DFT results

| formula | measured | method | density [g/cm³] | mean distance to the nearest neighbour [Å] | lattice constant a [Å] | lattice constant c [Å] | mean distance from the Te site to its 3 nearest neighbours [Å] |
|---|---|---|---|---|---|---|---|
| epsilon-gallium(II) telluride | GaTe (monoclinic, C2/m): density 5.44 g/cm³ | PBE+D3(BJ) | 5.494 | 2.560 | 4.082 | 16.53 | 2.681 |